Nb2ZrMgO8 (No. 5), neutral magnesium antisite on the niobium site (site 1 of 2), calculated in a cell of 24 atoms; DD-r2SCANH; theoretical occupied-unoccupied gap: 0.392 eV; total spin moment per cell: 3 μ_B; largest on-site spin moment: 0.772 μ_B
AlGa2In3N6 (No. 146), lead incorporated on the gallium sublattice (site 1 of 2), 1/4 substitution; DD-r2SCANH; theoretical occupied-unoccupied gap: 0.519 eV; total spin moment per cell: 0.995 μ_B; largest on-site spin moment: 0.184 μ_B
SnHgS (No. 2), neutral native sulfur interstitial, calculated in a cell of 36 atoms; hybrid DFT (HSE06); theoretical occupied-unoccupied gap: 0.000 eV
stannite Cu2CdSnSe4 (I-42m); hybrid DFT (HSE06); theoretical occupied-unoccupied gap: 0.682 eV